{"compound": "clean (110)-oriented RuAl surface", "system": "C atom (bonded to H and 2 C, and to Ru and Al of the surface; one of 2 alike) of intact adsorbed (benzene)(1,3-cyclohexadiene)ruthenium, at a coverage of 1.00/nm²", "method": "RPBE ΔSCF on r2SCAN+rVV10 geometries", "remark": "its lab check passed, but had no case like this; partly dissociated, with a bond stretched by over 18%; at best metastable, as a reacted form is lower", "C 1s binding energy (referenced to the Fermi level, calibrated to one measured line) [eV]": 284.40}
{"compound": "a Ti vacancy in a stack of amorphous HfO2 between Ti3AlC(001) electrodes", "system": "in the electrode's outer plane at interface 1, at a site bonded to 4 Al + 1 C + 1 O, 7.2×10¹³ per cm²", "method": "LAK", "remark": "one site in one model; includes a wider rearrangement of the stack; only its sign was checked against measurements", "ΔΦB,n (> 0 when the effective work function increases) [eV]": 0.15}
{"compound": "AlHMe2 adsorbed on bare anatase TiO2(101)", "system": "coverage 0.86 per nm², intact", "method": "ωB97M-V//r2SCAN+rVV10", "remark": "not checked against measurements; counts from the monomer, though the vapour can be largely dimers", "adsorption energy E_ads (negative = exothermic) [eV]": -1.96}
{"compound": "m-HfO2", "system": "complex of silicon substituting for hafnium and yttrium substituting for hafnium, charge -1, C1 symmetry, atom: the defect's Si, with 4 O as neighbours", "method": "r2SCAN", "remark": "the structure may be metastable in r2SCAN", "Einstein wavenumber ν̃_E in the stiffest direction with the remaining atoms held fixed [cm⁻¹]": 674, "ν̃_E (intermediate-stiffness axis, all other atoms fixed) [cm⁻¹]": 627, "Einstein wavenumber along the softest principal axis (all other atoms fixed) [cm⁻¹]": 513}